Calculated properties

formula & space group & case & observed & method & remark & result \\
\hline
Na6GaGe2 & R-3m & - & - & r²SCAN+rVV10 & - & magnetization M 0.00 μ_B/atom \\
SnPd$_{2}$Ba$_{2}$ & Immm & - & - & r²SCAN+rVV10 & - & theoretical density 7.31 g cm⁻³; decomposition energy (negative if stable) 53 meV per atom; cohesive energy 4.08 eV per atom; Fermi-level density of states 0.54 per eV per atom \\
Pt$_{3}$OsSc$_{4}$ & Im$\bar{3}$m & spin-orbit: if heavy & - & Eliashberg theory (on r²SCAN's linear response, with PBEsol's spin-orbit correction) & - & isotropic Eliashberg T$_{c}$ 0.0 K; anisotropic Eliashberg Tc with the r2SCAN functional (incl. SOC correction, if any) 0.0 K; electron-phonon coupling parameter λ$_{el}$-ph 0.30; logarithmic average phonon frequency ω$_{log}$ in r2SCAN, including any spin-orbit correction 11.5 meV; Sommerfeld constant from r2SCAN with any spin-orbit coupling correction included 12.61 mJ/(mol K²); λ⟨ω²⟩ (r2SCAN, with any SOC correction) 86 meV² \\
MgCN2 & R-3m & temperature: 300 & - & Boltzmann equation in the hybrid HSE06 & - & HSE06-BTE ⟨κ$_{l}$⟩ at 300 K 21.59 W/m-K; lattice thermal conductivity along the least conductive direction at 300 K (BTE, HSE06) 19.36 W/m-K; anisotropy factor κ$_{lat}$(max)/κ$_{lat}$(min) at T = 300 K from the BTE with the HSE06 hybrid functional 1.34; mean relative phonon linewidth at 300 K (BTE, HSE06) 1.20 %; relative weight of the Wigner coherence term in κ$_{lat}$ at 300 K (BTE with the HSE06 hybrid functional) 1.22 % \\
MoMn$_{2}$CaBa$_{4}$O$_{12}$ & R3m & - & - & r²SCAN+U & - & theoretical density 5.70 g cm⁻³; decomposition energy (negative if stable) 11 meV per atom \\
Sn$_{3}$Zn$_{2}$O$_{8}$ & C2/m & - & - & Boltzmann equation in r²SCAN & - & fractional contribution of intermode tunnelling to κ$_{ph}$ at T = 300 K from the phonon Boltzmann equation in r2SCAN 1.33 %; max-to-min anisotropy ratio of the phonon thermal conductivity at 300 K from r²SCAN BTE calculations 2.34; r2SCAN BTE phonon thermal conductivity κ$_{ph}$ in the direction of poorest heat conduction at 300 K 10.28 W/m-K; mean phonon Γ/ω at 300 K (r2SCAN BTE) 1.22 %; orientationally averaged κ$_{lat}$ at 300 K from r2SCAN 18.6 W/m-K \\
AgCuIn$_2$Te$_2$Se$_2$ & C2 & - & - & HSE & - & calculated bandgap 0.78 eV \\
double perovskite IrLa$_{2}$NaO$_{6}$ & - & - & - & r²SCAN & - & G-modulus 50 GPa; modulus of elasticity 132 GPa \\
stannite HgCu$_{2}$GeTe$_{4}$ & - & - & - & r²SCAN & without scattering by electrons & κ$_{lat}$ along the a axis at 300 K from the phonon Boltzmann equation in r2SCAN 2.75 W/m-K; κ$_{ph}$(300 K) parallel to b from the Peierls–Boltzmann equation at the r²SCAN level 2.75 W/m-K; κ$_{ph}$ ∥ c (300 K, BTE, r2SCAN) 2.21 W/m-K; isotropic average of the lattice thermal conductivity tensor at 300 K without isotopic disorder (phonon Boltzmann equation, r2SCAN meta-GGA) 2.59 W/m-K; κ$_{L}$ along the highest-κ direction at 300 K (r2SCAN, BTE) 2.75 W/m-K \\
Sn$_{2}$ZnMgAs$_{4}$ & I$\bar{4}$ & - & - & a learned potential, quasi-harmonic to first order, on a structure that the potential relaxed and DFT didn't & - & MLIP-predicted c-axis CTE at 300 K 3.8 ppm/K \\
Mo$_{3}$V & Fm$\bar{3}$m & - & - & r²SCAN & - & G-modulus 109 GPa; modulus of elasticity 287 GPa \\
Mo$_{2}$Zn$_{3}$O$_{9}$ & P2$_{1}$/m & - & - & an optimally tuned hybrid (PBE-based, with a spin-orbit correction) & - & calculated energy difference ΔE$_{g}$ between the smallest direct and fundamental band gaps using the optimally tuned (OT) hybrid 0.08 eV \\
CaSr$_{2}$Sb$_{2}$ & Ibam & - & - & r²SCAN+rVV10 & - & κ$_{L}$ along the highest-κ direction at 300 K (r2SCAN, BTE) 2.22 W/m-K \\
MoTa$_{3}$ & Cmmm & - & - & the Boltzmann equation for a metal (r²SCAN, scaled by Ziman's formula, with PBEsol's spin-orbit correction) & - & Ziman resistivity ρ$_{e}$-ph at T = 77 K (r²SCAN plus SOC correction, if any) 2.45 μΩ·cm \\
CuLaO$_{3}$ & R$\bar{3}$c & - & - & r²SCAN & - & G-modulus 69 GPa; modulus of elasticity 184 GPa \\
dysprosium chromite (DyCrO$_{3}$) & Pnma & temperature: 300, grain: 50, mass of: Dy, mass: 40.0 & - & Boltzmann equation in r²SCAN+U, with Dy's mass set to 40 & without scattering by spins & directionally averaged κ$_{L}$ at 300 K from the r2SCAN+U phonon BTE with one element's mass altered 12.13 W/m-K; largest eigenvalue of the κ$_{l}$ tensor at 300 K (Peierls–Boltzmann equation, r2SCAN+U, mass of one species rescaled) 12.61 W/m-K; κ$_{lat}$ along the lowest-conductivity axis (T = 300 K, BTE, r²SCAN+U, mass of one atomic species changed) 11.74 W/m-K; max/min anisotropy of κ$_{lat}$ at 300 K from the r2SCAN+U phonon BTE with mass substitution on one element 1.07; mean lattice thermal conductivity κ$_{l}$ at 300 K with all elements monoisotopic and one assigned a different mass (Boltzmann transport, r2SCAN with a Hubbard U) 12.20 W/m-K; r²SCAN+U phonon BTE thermal conductivity in the a direction at 300 K with a modified mass for one atomic species 12.03 W/m-K \\
TbCo9Si2 & I41/amd & - & saturation moment per atom = 0.167 μB & r²SCAN & 4f moments left out & magnetization M 1.06 μ_B/atom \\
SrMgN & Cmcm & - & - & r²SCAN & - & magnetization M 0.00 μ_B/atom \\
SnCaGeO$_{5}$ & C2/c & - & - & Boltzmann equation in the hybrid HSE06 & - & relative weight of the Wigner coherence term in κ$_{lat}$ at 300 K (BTE with the HSE06 hybrid functional) 26.45 %; anisotropy factor κ$_{lat}$(max)/κ$_{lat}$(min) at T = 300 K from the BTE with the HSE06 hybrid functional 1.44; lowest principal lattice thermal conductivity κ$_{lat}$ at T = 300 K with the HSE06 hybrid functional 1.78 W/m-K; mean relative phonon linewidth at 300 K (BTE, HSE06) 5.99 %; HSE06-BTE ⟨κ$_{l}$⟩ at 300 K 2.08 W/m-K \\
In$_{8}$Pd$_{6}$Li & R$\bar{3}$ & - & - & r²SCAN, with independent particles & - & film extinction coefficient at 365 nm 2.71; index of refraction of the film at 365 nm 1.51 \\
WTh$_{3}$N$_{6}$ & Cmc2$_{1}$ & temperature: 300, mass of: Th, mass: 91.2 & - & Boltzmann equation in r²SCAN, with Th's mass set to 91.2 & - & orientation-averaged phonon thermal conductivity at 300 K from the Boltzmann transport equation using r²SCAN and a modified mass for one element 5.38 W/m-K; r2SCAN Boltzmann-transport lattice thermal conductivity κ$_{l}$ along the best-conducting direction at 300 K after mass substitution on one element 6.63 W/m-K; smallest principal component of the lattice thermal conductivity tensor at 300 K from the Boltzmann transport equation with r²SCAN and a modified mass for one element 4.06 W/m-K; κ$_{L}$,max/κ$_{L}$,min at 300 K (r²SCAN, BTE, mass of one element modified) 1.63; direction-averaged κ$_{L}$ at 300 K without isotope scattering (r2SCAN phonon BTE, modified atomic mass for one element) 5.39 W/m-K; mean phonon Γ/ω at 300 K (r2SCAN BTE, atomic mass of one species altered) 1.60 % \\
Sc2SbTe & P63/mmc & (10-12) surface & - & r²SCAN & - & specific surface energy 0.83 J m⁻² \\
hexagonal LiZnSb & P63mc & element: Li & - & r²SCAN, harmonic & - & RMS displacement of Li along one axis at 298 K (r2SCAN) 0.194 Å \\
δ-ammonium bromide & - & - & NH4Br (solid, Pm-3m): density = 2.4314 g/cm³ (300 K, cubic) & optB86b-vdW & - & theoretical density 2.55 g cm⁻³; decomposition energy (negative if stable) -91 meV per atom \\
TlLa4Te3 & I4/mmm & - & - & r²SCAN+rVV10, with independent particles & - & film extinction coefficient at 365 nm 1.13; index of refraction of the film at 365 nm 2.63 \\
YSc2Te & Cmcm & (041) surface & - & r²SCAN+rVV10 & - & specific surface energy 1.18 J m⁻² \\
Al$_{12}$W & Im$\bar{3}$ & - & - & r²SCAN & - & magnetization M 0.00 μ_B/atom \\
Ba3SnO5 & I4/mcm & - & - & r²SCAN & - & calculated bandgap 1.95 eV \\
Ti$_{3}$Ni$_{3}$Li$_{4}$Sb$_{2}$O$_{16}$ & Cm & temperature: 300, grain: 50, mass of: Sb, mass: 47.9 & - & Boltzmann equation in r²SCAN+U, with Sb's mass set to 47.9 & without scattering by spins & b-axis κ$_{L}$ at 300 K (r2SCAN+U, phonon BTE, one element's mass altered) 6.11 W/m-K; κ$_{ph}$ ∥ c (300 K, phonon BTE, r2SCAN+U, mass of one atomic species changed) 5.18 W/m-K; average lattice thermal conductivity for a grain size of 50 nm at 300 K (BTE, r2SCAN+U, atomic mass of one element changed) 2.89 W/m-K \\
Mn$_{2}$CuO$_{5}$ & C2/c & - & - & r²SCAN+U & - & average volume per atom 9.7 Å³ per atom \\
Ra$_{3}$SbO & Pm$\bar{3}$m & - & - & Eliashberg theory (on r²SCAN's linear response, with PBEsol's spin-orbit correction) & - & Sommerfeld constant from r2SCAN with any spin-orbit coupling correction included 8.93 mJ/(mol K²); anisotropic Eliashberg Tc with the r2SCAN functional (incl. SOC correction, if any) 0.3 K; electron-phonon coupling parameter λ$_{el}$-ph 0.45; isotropic Eliashberg T$_{c}$ 0.3 K; defect-free London length λ$_{L}$ calculated with r2SCAN, including the spin-orbit correction if any 67 nm; r2SCAN superconducting coherence length in the clean limit, including any spin-orbit correction 2016 nm \\
BiMg$_{2}$O$_{6}$P & Pnma & - & - & r²SCAN & - & magnetization M 0.00 μ_B/atom \\